Within HSE12s, a (10-10)-oriented surface of Ni1 Po1 (space group P6_3/mmc, No. 194) (t_film = 14.4 Å) is found to have a density of electronic states g(E) within roughly 0.2 eV on either side of the Fermi level of 0.430 states/eV per atom.
Within DFT-PBEsol, Ga1 La6 Sn2 (space group P-62m, No. 189) is found to have a density of electronic states g(E) within roughly 0.2 eV on either side of the Fermi level of 1.024 states/eV per atom, a G_VRH of 21.97 GPa, a Young's modulus E in the Hill approximation of 57.59 GPa, an elastic tensor component C11 of 76.44 GPa, an elastic tensor component C12 of 36.14 GPa and an elastic tensor component C13 of 38.62 GPa.
A (100)-oriented surface of Ag2 Au1 In1 (space group I-4m2, No. 119) (t_film = 4.2 Å) was studied in HISS (remark: doubtful), where its density of electronic states g(E) within roughly 0.2 eV on either side of the Fermi level equals 0.254 states/eV per atom.
A (001)-oriented surface of In5 Ni1 Pd6 (space group Immm, No. 71) (t_film = 6.5 Å) was studied in DFT-PBEsol, where its density of electronic states g(E) within roughly 0.2 eV on either side of the Fermi level equals 0.512 states/eV per atom.
Within HISS, a (111)-oriented surface of Mn3 Rh1 (space group Pm-3m, No. 221) (t_film = 8.2 Å) is found to have a density of electronic states g(E) within roughly 0.2 eV on either side of the Fermi level of 0.694 states/eV per atom.
A (311)-oriented surface of Mo1 Nb1 (space group Fd-3m, No. 227) (t_film = 7.7 Å) was studied in DFT-PBEsol, where its density of electronic states g(E) within roughly 0.2 eV on either side of the Fermi level equals 1.026 states/eV per atom.
Within r2SCAN+SOC, C1 Si5 Sn2 (space group Cm, No. 8) is found to have a density of electronic states g(E) within roughly 0.2 eV on either side of the Fermi level of 0.029 states/eV per atom.
Within DFT-HSE06, a (110)-oriented surface of Hf1 N4 Ti1 Zr2 (space group P4mm, No. 99) (t_film = 6.7 Å) (remark: doubtful) is found to have a density of electronic states g(E) within roughly 0.2 eV on either side of the Fermi level of 0.302 states/eV per atom.